* BP (space group F-43m), C replacing P at the coherent twin interface with (111) twin plane, a rotation twin, charge -1, relative to its site in the bulk on the polar fault's lower-energy side: PBEsol on rescaled r²SCAN geometries (VASP) (remark: not checked against measurements; uncertain by about 0.005 eV from the potential step across the fault) E_site at d = 1.0 Å from the fault center (cation-face side, hexagonal layer) 0.070 eV, site energy at 1.6 Å from the fault center toward the anion face (cubic stacking) 0.042 eV, site energy at 3.6 Å from the fault center toward the cation face (cubic stacking) 0.007 eV